Simulation summary

Formula & Space group & System & Theory & Remark & Surface energy [J/m2] \\
\hline
Mg2LaPd intermetallic & Cmcm, #63 & (100) slab, thickness t = 10.7 Å & HSE06 & doubtful: it includes the strain energy of another functional's geometry & 1.0 \\